Computed values

ωB97M-V/SMD//B3LYP-D4 run on fourth transition state in the aqueous cleavage of the Ge-N bond of GeF3-NH2 (a cluster model of the oxidised surface of a nitride of Ge) by HF2⁻, 3 further explicit waters, etchant at 1 mol/L, associative path; at this point: Ge-F forms and H transfer finished: bond order (Wiberg) of the Ge–N linkage to the departing fragment = 0.51, IAO partial charge of the central Ge = 1.84 e, partial charge on the leaving nitrogen from intrinsic atomic orbital analysis = -0.75 e, Wiberg bond index of the forming Ge–F bond = 0.07